First-principles data

We ran r2SCAN on Ca2PbCuF8 [No. 2] and found that its E above hull is 64 meV atom⁻¹, its cohesive energy is 4.66 eV atom⁻¹, its crystal density is 4.91 g/cm3 and its spin-orbit-corrected formation energy per atom is -3.136 eV atom⁻¹.